Computed values

r2SCAN on HSE06 geometries run on monoclinic HfO2, La(Hf)–Ta(Hf) complex, charge +1, spin 1/2, about C1 symmetry, nucleus: Hf with 7 O at 2.03 to 2.28 Å, 3.89 Å from the atom with the most spin (remark: the isotropic part lacks core polarization) finished: A_iso(¹⁷⁷Hf) = 0.39 MHz, ¹⁷⁷Hf dipolar HFC A_dip (A∥ = A_iso + 2A_dip) = 2.88 MHz